{"compound": "YRh4Zn3", "space_group": "P4/mmm", "method": "r²SCAN", "mean imaginary part of the interband dielectric function from 800 to 2500 nm": 29}
{"compound": "Ba6InI5", "space_group": "#12", "method": "r²SCAN+rVV10", "mean atoms-in-molecules (AIM) charge on Ba [e]": 1.20, "mean atoms-in-molecules (AIM) charge on In [e]": -2.26, "mean atoms-in-molecules (AIM) charge on I [e]": -0.99}